Computed values

According to r2SCAN+rVV10, Ti₂Sn₃O₁₀ in #35 has a magnetization M of 0.00 Bohr magnetons per atom.
According to HSE06, Pb₂CdTeO₆ in #15 has a magnetization M of 0.00 Bohr magnetons per atom.
According to r2SCAN, hollandite-type KV₄O₈ has a magnetization M of 0.38 Bohr magnetons per atom.
At the r2SCAN level, NaLaTe₂ in #11 shows a magnetization M of 0.00 Bohr magnetons per atom.
According to r2SCAN+rVV10, NaRhSe₂ in #166 has a magnetization M of 0.00 Bohr magnetons per atom.
According to r2SCAN, Ca₂SiSe₄ in #62 has a magnetization M of 0.00 Bohr magnetons per atom.
At the PBEsol level, Zr₂TaC₃ in #139 shows a magnetization M of 0.00 Bohr magnetons per atom.
According to r2SCAN, ScCd₁₅ in #123 has a magnetization M of 0.00 Bohr magnetons per atom.